Computed values

CsTaTe3 (Pna21) by PBE => magnetic moment 0.00 μB per atom
SbOSeCl7 (P1, #1) by r2SCAN+D4 => magnetic moment 0.00 μB per atom
NaTl-type KTl by r2SCAN => magnetic moment 0.00 μB per atom
LaRu2Ga2 (I4/mmm, #139) by r2SCAN => magnetic moment 0.00 μB per atom
Sr(OH)2·2H2O (Aea2) by r2SCAN+rVV10 => magnetic moment 0.00 μB per atom
La3HgN (Imma, #74) by r2SCAN => magnetic moment 0.00 μB per atom
Li4Cu3Cr6Se12 (P1, #1) by r2SCAN+rVV10 => magnetic moment 0.76 μB per atom
YBr3 (P63/mmc) by r2SCAN+D4 => magnetic moment 0.00 μB per atom